Compound, Space group, Functional, Re εr at 633 nm wavelength, Imaginary permittivity ε″ at 633 nm
Ba₃Ni₄Ge₄, #71, DFT-r2SCAN, -2.2, 12
bcc In, -, DFT-r2SCAN, -44, 12
YCu₃, #59, DFT-r2SCAN, -12, 11
Cu₆Zn₂Al, #12, DFT-r2SCAN, -13, 6.0
Dy₂Ni₁₂P₇, #174, DFT-r2SCAN, -0.06, 15
BaRhCu, #187, DFT-r2SCAN, 2.2, 16
BaPdAgSn₂, #119, DFT-r2SCAN, -2.2, 11
Hf₅In₂C₃, #166, DFT-r2SCAN, 5.5, 19
LaPtAl3, Pnma, DFT-r2SCAN, 2.9, 21
Y2InSn, Amm2, DFT-r2SCAN, 6.7, 14
CaAg₂SnSe₄, #74, DFT-r2SCAN, 10, 5.5
Mg₂Cu₆Al₅, #200, DFT-r2SCAN, 0.29, 28
Sc₂Pt₂GaAl₃, #8, DFT-r2SCAN, -2.8, 20
CaTiPt₂, #123, DFT-r2SCAN, -0.06, 18
Sc₂MoC₂, #15, DFT-r2SCAN, 1.3, 9.3
Zr5Ru6In, Immm, DFT-r2SCAN, 10, 23